HISS predicts that a water molecule taken up intact or as two OH groups by an amorphous oxide of indium, gallium and zinc in the atomic ratio 2:1:3 (at a site beside a void where it rests at charge 0 as two hydroxyls, with O bonded to Ga at 2.02 Å, In at 2.12 Å, and O bonded to Ga at 1.89 Å, Zn at 2.06 Å, In at 2.43 Å, Fermi level at the conduction band minimum, against water vapour) (remark: a learned potential made the glass; not checked against measurements, and a related check on crystals missed; without dispersion; one site in one model) has a defect formation energy, q = 0 of -1.16 eV.

RPBE//rev-vdW-DF2 predicts that ScI adsorbed on Al/Sc-terminated Al3Sc(111) precovered with 13.8 Al per nm² (1.16 nm² cell) (remark: the same calculation in rev-vdW-DF2 missed its lab check on clean surfaces) has a formation energy with Sc(s), HI(g) and H2(g) as reference states of -1.64 eV and an adsorption energy difference from the bare surface (positive if weaker) of 0.34 eV.

HSE06 gives N on O's site in amorphous In-Ga oxide (In:Ga = 3:1) (mean over 5 sites with 1 In + 2 Ga around the defect's anion, Fermi level at the conduction band minimum, against ½N2 and ½O2) (remark: a learned potential made the glass; not checked against measurements, and a related check on crystals missed; a single hole may be bound too weakly) a defect formation energy, q = 0 of 4.68 eV.

RPBE//rev-vdW-DF2 predicts that IrCl adsorbed on the Ir(111) surface precovered with 5.8 × 10^14 I atoms/cm² (A = 1.03 nm²) (remark: the same calculation in rev-vdW-DF2 missed its lab check on clean surfaces) has a formation energy with Ir(s), HCl(g) and H2(g) as reference states of 0.59 eV and an adsorption energy difference from the bare surface (positive if weaker) of 0.49 eV.

r2SCAN gives O vacancy close to the Si(001)/HfO2 interface (6.5 Å into the amorphous HfO2 from interface 1, the upper (001) face of Si against HfO2, at a site bonded to 3 Hf, Fermi level at the VBM of Si, against O2 molecules) (remark: one site in one model; a lower structure may be missing; not checked against measurements) a formation energy (q = +2) of 4.45 eV.

rev-vdW-DF2 predicts that a CNH2 adsorbate on γ-phase TiAl(110) with Al termination (remark: this method missed its lab check) has a ΔE_form with CH4, NH3 and H2 gases as the energy reference of 0.94 eV.

optB88-vdW//rev-vdW-DF2 predicts that the CHCHCH(O)CHCCC adsorbate on Ru(10-11) (remark: the same calculation in rev-vdW-DF2 missed its lab check) has a ΔE_form with CH4, H2O and H2 gases as the energy reference of 7.15 eV.

r2SCAN+rVV10//rev-vdW-DF2 gives COH on δ-Ni2Si(100), Ni-terminated, in the b < a < c axis setting (remark: the same calculation in rev-vdW-DF2 missed its lab check) a ΔE_form with CH4, H2O and H2 gases as the energy reference of 2.33 eV.

DD-PBE0 predicts that O interstitial in low-density amorphous InGaZnO4 (5.53 g/cm³) (at a site where it rests at charge 0 as a peroxide ion, with O bonded to Ga at 1.91 Å, Zn at 2.02 Å, and O bonded to Zn at 1.90 Å, In at 2.20 Å, Fermi level at the conduction band minimum, against ½O2) (remark: a learned potential made the glass; not checked against measurements, and a related check on crystals missed; one site in one model) has a defect formation energy, q = 0 of 1.12 eV and a defect formation energy, q = -2 of -2.20 eV.

optB88-vdW//rev-vdW-DF2 predicts that CH2NH2 adsorbed on the Al/Ir-terminated IrAl(110) surface (remark: the same calculation in rev-vdW-DF2 missed its lab check) has a ΔE_form with CH4, NH3 and H2 gases as the energy reference of 0.35 eV.

r2SCAN+rVV10//rev-vdW-DF2 predicts that SiH2OCH(CH2N(CH3)2)(CH3) adsorbed on Ni/Si-terminated NiSi(010) (axes b < a < c) (remark: the same calculation in rev-vdW-DF2 missed its lab check) has a formation energy w.r.t. CH4(g), NH3(g), H2O(g), SiH4(g) and H2(g) of 1.99 eV.

RPBE//rev-vdW-DF2 gives CH3O* on Al-terminated θ-CuAl2(001) (remark: the same calculation in rev-vdW-DF2 missed its lab check) a ΔE_form with CH4, H2O and H2 gases as the energy reference of 0.22 eV.

rev-vdW-DF2 gives the AlO adsorbate on Mo(110) (remark: this method missed its lab check) a formation energy with Al(s), H2O(g) and H2(g) as reference states of -2.08 eV.

HISS gives a near-interfacial V_O center in the Al2O3 (amorphous)/β-Ga2O3(-201) stack (0.7 Å into the amorphous Al2O3 from interface 2, at a site bonded to 2 Al + 2 Ga, Fermi level at the VBM of β-Ga2O3, against O2 molecules) (remark: one site in one model; not checked against measurements) a formation energy (q = +1) of 1.46 eV and a formation energy (q = 0) of 5.92 eV.

HSE06 (relaxed in HSE06) gives self-trapped holes (peroxide, charge state +2) in amorphous In-Zn-O (In:Zn = 2:1) (on atoms at most a few Å from an O site at the VB maximum, starting bond distances to In/In/Zn = 2.02/2.03/2.34 Å, EC − EF = 0, ref. perfect film) (remark: a learned potential made the glass; not checked against measurements, and a related check on crystals missed; one site in one model; includes a lasting rearrangement of the glass) a defect formation energy, q = +2 of 2.17 eV.

RPBE//rev-vdW-DF2 predicts that CH3N(CH2)CH3 adsorbed on the Al/Ni-terminated NiAl(110) surface (remark: the same calculation in rev-vdW-DF2 missed its lab check) has a ΔE_form with CH4, NH3 and H2 gases as the energy reference of 3.94 eV.

optB88-vdW//rev-vdW-DF2 gives CH2NCH adsorbed on the Hf/N-terminated HfN(100) surface (remark: the same calculation in rev-vdW-DF2 missed its lab check; the program warned about an electronic state) a ΔE_form with CH4, NH3 and H2 gases as the energy reference of 2.31 eV.

rev-vdW-DF2 predicts that CH3CC adsorbed on Sc/Si-terminated ScSi(010) (axes c < a < b) (remark: this method missed its lab check) has a formation energy relative to CH4(g) and H2(g) of 3.46 eV.

r2SCAN predicts that N vacancy close to the Si(001)/Si3N4 interface (3.2 Å from interface 1 on the amorphous Si3N4 side, bonded to 3 Si atoms, EF at the valence-band top of Si, relative to molecular N2) (remark: one site in one model; not checked against measurements) has a formation energy (q = +1) of 2.80 eV and a formation energy (q = 0) of 3.15 eV.

rev-vdW-DF2 predicts that C2 adsorbate on IrSi(011) with Si termination, indexed with axes b < a < c (remark: this method missed its lab check) has a formation energy relative to CH4(g) and H2(g) of 4.34 eV.

HISS predicts that the H interstitial at the interface of coherently strained Si0.5Ge0.5 on Si(001) (7.4 Å into the Si0.5Ge0.5 from interface 1, bonded to 1 Ge + 1 Si at charge +1, bonded to 1 Si at charge -1, Fermi level at the VBM of Si0.5Ge0.5, against H2 molecules) (remark: one site in one model; not checked against measurements) has a formation energy (q = +1) of 1.20 eV, a formation energy (q = 0) of 2.02 eV and a formation energy (q = -1) of 2.11 eV.

HSE06 predicts that interstitial H near the Si(001)/Si4O5N2 interface (8.2 Å into the Si from interface 2, bonded to 2 Si at charge +1, bonded to 1 Si at charge -1, Fermi level at the VBM of Si, against H2 molecules) (remark: one site in one model; not checked against measurements) has a formation energy (q = +1) of 0.79 eV, a formation energy (q = 0) of 1.70 eV and a formation energy (q = -1) of 2.46 eV.

HSE06 (relaxed in HSE06) predicts that interstitial molecular O2 in amorphous indium gallium oxide (In:Ga = 1:2) (site: beside a void, species at charge 0: triplet O2, metal bonds: In at 2.48 Å for one O and none for the other, Fermi level: CBM, reference: O2 gas) (remark: a learned potential made the glass; not checked against measurements, and a related check on crystals missed; without dispersion; one site in one model) has a defect formation energy, q = 0 of 1.74 eV, a defect formation energy, q = -1 of 0.90 eV and a defect formation energy, q = -2 of 0.11 eV.

optB88-vdW//rev-vdW-DF2 predicts that SiH3SiHSiH3 on Si-terminated TaSi2(10-12) (remark: the same calculation in rev-vdW-DF2 missed its lab check; an adsorbate has partly split; some starts fell apart, so it may be short-lived) has a formation energy relative to SiH4(g) and H2(g) of -1.21 eV.

r2SCAN+rVV10//rev-vdW-DF2 predicts that CHCHCC adsorbed on the Co/Si-terminated CoSi2(110) surface (remark: the same calculation in rev-vdW-DF2 missed its lab check) has a formation energy relative to CH4(g) and H2(g) of 5.92 eV.

r2SCAN predicts that amorphous Ga2O3 with one O atom replaced by N (O site originally coordinated by three Ga at 1.90, 1.90 and 1.98 Å, Fermi level at the CBM, relative to ½N2 and ½O2) (remark: a learned potential made the glass; not checked against measurements, and a related check on crystals missed; a single hole may be bound too weakly; one site in one model) has a defect formation energy, q = 0 of 4.51 eV.

rev-vdW-DF2 gives CH3CH2O adsorbed on the Rh(111) surface precovered with 6.0 × 10^14 Cl atoms/cm² (A = 1.01 nm²) (remark: this method missed its lab check on clean surfaces) a ΔE_form with CH4, H2O and H2 gases as the energy reference of 1.57 eV and an adsorption energy difference from the bare surface (positive if weaker) of 0.38 eV.

RPBE//rev-vdW-DF2 gives C2H5 on Al-terminated RuAl(100) (remark: the same calculation in rev-vdW-DF2 missed its lab check) a formation energy relative to CH4(g) and H2(g) of 1.27 eV.

HISS gives a-In-Ga-Zn-O (In:Ga:Zn = 5:1:6) containing an O_i defect (site-averaged, Fermi level at the conduction band minimum (n-type limit), ½O2 reference) (remark: a learned potential made the glass; not checked against measurements, and a related check on crystals missed) a defect formation energy, q = 0 of 0.70 eV and a defect formation energy, q = -2 of -1.52 eV.

r2SCAN+rVV10//rev-vdW-DF2 predicts that SiHN(C(CH3)(NCH3))(CH3)/Co(0001) (remark: the same calculation in rev-vdW-DF2 missed its lab check) has a formation energy referenced to gas-phase CH4, NH3, SiH4 and H2 of 2.80 eV.

r2SCAN gives interstitial molecular N2 in amorphous gallium zinc oxide (Ga:Zn = 1:2) (void-edge site that at charge 0 holds an end-on N2 molecule, distal N not bonded to a metal, proximal N 2.47 Å from Zn, Fermi energy at the conduction band bottom, N2 gas as reference) (remark: a learned potential made the glass; not checked against measurements; without dispersion; one site in one model) a defect formation energy, q = 0 of 0.65 eV.

HSE06 (relaxed in HSE06) predicts that interstitial molecular N2 in amorphous indium gallium oxide (In:Ga = 1:5) (site next to a void, relaxing at q = 0 to an N2 molecule with no N–metal bonds, Fermi level at the CBM, referenced to gas-phase N2) (remark: a learned potential made the glass; not checked against measurements; without dispersion; one site in one model) has a defect formation energy, q = 0 of 1.54 eV.